Calculated properties

crystal; space group; case; theory; mean density of states in a window of roughly ±0.4 eV centred on E_F [states/eV per atom]
Sc2TiSnN; P4/mmm; O substituting for N, 1 in 6; DFT-PBEsol; 0.824